Calculated properties

CsUZrTe5 (Pmma), neutral Zr vacancy, 32-atom cell, from the pure elements by SevenNet-0 (machine-learned potential) -> E_f 2.38 eV
indium gallium aluminum phosphide In4GaAl3P8 (Cm, No. 8), Tl-for-Al substitution (site 2 of 2), 1 in 6 by HISS -> theoretical widest gap in the density of states around E_F 2.281 eV, theoretical ε(lowest unoccupied) − ε(highest occupied) 2.281 eV
Cu2 S1 Te2 Zr1 (C2/m, No. 12) by PBEsol -> bulk modulus B_0 51 GPa
triclinic BiTaO4, Gd-for-Ta substitution (site 1 of 2), 1 in 4 by r2SCAN -> total magnetization of the cell 7 μB, largest single-site spin moment (m_max) 6.885 μB
Al2 In2 P1 Sb3 (Pm, No. 6), neutral Al antisite on the P site, 32-atom cell, from the pure elements by r²SCAN+D3(BJ) (remark: doubtful) -> E_f 2.12 eV
scandium gallium aluminum nitride ScGaAl2N4 (Cmmm, No. 65), Ge-for-Ga substitution, 1 in 4 by RS-DDH -> theoretical ε(lowest unoccupied) − ε(highest occupied) 0.000 eV
titanium niobium carbide TiNbC (R-3m, No. 166), neutral Ti antisite on the Nb site, 24-atom cell by r2SCAN -> mean outward relaxation of the nearest neighbours around the defect -0.017 Å, maximum atomic displacement in the host lattice 0.022 Å
iron titanium silicide Fe4TiSi3 (P4/mmm, No. 123), neutral Si vacancy (site 3 of 3), 32-atom cell, from the pure elements by r²SCAN+rVV10 -> E_f 3.20 eV
SnGe5 (Pmm2), neutral Ge-on-Sn antisite, 24-atom cell by PBEsol -> mean density of states in a window of roughly ±0.4 eV centred on E_F 0.067 states/eV per atom
Cs2LuAgF6 (Fm-3m), (110) surface, 6.4 Å film by N12-SX -> conduction band minimum below the vacuum level 2.62 eV
Ge1 Si6 Sn3 (Cm, No. 8), neutral Si vacancy (site 4 of 6), 30-atom cell, from the pure elements by LAK (remark: doubtful: it includes the strain energy of another functional's geometry) -> E_f 1.75 eV
2H-AlN, Ni-for-Al substitution, 1 in 36 by BEEF-vdW -> total magnetization of the cell 3.001 μB, largest single-site spin moment (m_max) 1.668 μB
(11-20) Pb1 S1 Se1 Sn1 surface (R3m, No. 160), 6.3 Å film by r2SCAN (remark: doubtful: the cells may differ in a second way, such as a distortion that only some of them made, so their differences needn't come from the stated change) -> VBM depth below vacuum 4.46 eV
K2 Sb2 Se1 Te3 (P1, No. 1), Br-for-Te substitution (site 2 of 3), 1 in 12 by HSE06 -> theoretical widest gap in the density of states around E_F 0.762 eV, theoretical ε(lowest unoccupied) − ε(highest occupied) 0.000 eV
Sc5In2Al intermetallic (I4/mmm, No. 139), neutral Sc vacancy (next to 2 Al, 4 In and 6 Sc), 32-atom cell by HSE06 -> mean density of states in a window of roughly ±0.4 eV centred on E_F 0.711 states/eV per atom
ZrTa5Mo6 intermetallic (C2/m, No. 12), neutral Zr antisite on the Ta site (site 1 of 3), 24-atom cell by LDA -> mean density of states in a window of roughly ±0.4 eV centred on E_F 0.982 states/eV per atom